Computed values

## In3GaP4 (Amm2)
r2SCAN+D3(BJ) results
volume: 24.0 Å^3/atom

## ZrTiS4 (P-3m1), neutral S interstitial, under +1% of biaxial strain in the (0001) plane, 24-atom cell
HSE06 results
theoretical largest energy gap near the Fermi level: 1.209 eV
theoretical E_LUMO − E_HOMO: 1.209 eV

## cubic TaC (110), 7.9 Å thick film
PBEsol results
workfunction: 4.13 eV
lab value: TaC (Fm-3m): work function = 3.93 eV (298 K)

## SiGe (P3m1), neutral Ge vacancy (site 1 of 3), under +1.5% of biaxial strain in the (0001) plane ({111} on the underlying cubic axes), 24-atom cell
LDA results
total spin magnetic moment of the cell: 0.009 Bohr magnetons
highest spin magnetic moment among all atomic sites: 0.002 Bohr magnetons

## AlP, film, in (110) orientation,, with a thickness of about 10 Å
PBEsol results
theoretical lowest direct bandgap: 1.234 eV

## ordered SnS₀.₅Se₀.₅ (112̄0) (R3̄m), 4.1 Å thick film
PBEsol results
theoretical lowest direct bandgap: 1.448 eV

## ordered Hf₀.₅Ti₀.₅Si₂ (Amm2), Zr_{Hf}, substituted fraction x = 1/9
PBE results
density of states within about 0.4 eV of the Fermi energy: 0.280 states/eV per atom

## ordered SnSe₀.₅S₁.₅ (P3̄m1), two-dimensional structure, 2L
PBE0@PBE results
ionisation energy: 7.31 eV

## PtPdGeSi (Pmn21), (100) surface, 7.2 Å film
PBE results
average nearest-neighbour interatomic distance: 2.433 Å
film thickness (nucleus to nucleus): 5.706 Å
shortest interatomic distance: 2.385 Å

## TaSTe (R3m), two-dimensional structure, thickness 1 layer
PBE+D3(BJ) results
average nearest-neighbour interatomic distance: 2.579 Å
thickness excluding van der Waals radii: 3.380 Å
unit cell dimension a: 3.485 Å

## WSeTe (P3̄m1), two-dimensional structure, 2L
HSE06@PBE results
remark: doubtful
electron affinity χ: 4.11 eV

## L12 Fe₃Ga (111), 8.4 Å thick film
r2SCAN results
remark: doubtful: it includes the strain energy of another functional's geometry
γ_surf: 2.00 J/m2

## pyrite-type RuS₂ (001), 5.6 Å thick film
HSE06 results
theoretical lowest direct bandgap: 2.129 eV
lab value: bulk RuS2 (Pa-3): smallest direct gap = 1.85 eV

## HfSSe, I_{S} in a sheet, 25% I-doped
r2SCAN results
remark: doubtful
workfunction: 4.37 eV

## scheelite ZrGeO₄ (001), 13.2 Å thick film
HSE06@PBE results
theoretical lowest direct bandgap: 5.962 eV

## ordered WGe₀.₅Si₁.₅ (P2/m), Zn_{Ge}, substituted fraction x = 1/4
r2SCAN results
unit cell dimension a: 4.578 Å
cell length b: 4.570 Å
lattice parameter c: 7.926 Å
average bond length at the dopant site (10 nearest neighbors): 2.653 Å
relative change in mean atomic volume: -0.129 %

## ScGe₂SbS₅ (P3m1), two-dimensional structure, thickness 1 layer
rev-vdW-DF2 results
remark: doubtful
ionisation energy: 6.59 eV

## Cd₃MgZn₂Te₆ (P31m)
LDA results
K_0: 46 GPa

## CaCu5-type LaCu5 (P6/mmm), Sr substituting for La, 1 in 6
PBE results
unit cell dimension a: 5.218 Å
lattice parameter c: 4.125 Å
average bond length at the dopant site (18 nearest neighbors): 3.239 Å
relative change in mean atomic volume: 0.289 %

## CaZrO₃ (112̄0) (P3m1), 7.1 Å thick film
LAK results
remark: doubtful: it includes the strain energy of another functional's geometry
γ_surf: 1.07 J/m2

## SnSi₂O₆ (C2)
AM05 results
formation energy: -2.14 eV/atom

## Hf₂TiC₃ (P3̄m1), neutral Nᵢ, supercell size: 24 atoms, reference: pure elements
r2SCAN results
formation energy: 3.32 eV

## NbBiCl (P3m1), sheet, 3 layers
PBE+D3(BJ) results
average nearest-neighbour interatomic distance: 2.699 Å
thickness excluding van der Waals radii: 19.17 Å
avg. interlayer spacing: 7.526 Å

## Ru₂Al₃ (I4/mmm), Ga_{Al} (next to 6 Al and 8 Ru), substituted fraction x = 1/15
MACE-MPA-0 (machine-learned potential) results
substitution energy: 0.72 eV